First-principles data

GGA-PBEsol predicts that MgV2S6 (C2/m) (-3% biaxial strain in the (001) plane) has a volume of 21.4 Å³ per atom.

GGA-PBEsol gives KRb2ScCl6 (R-3) a volume of 30.6 Å³ per atom.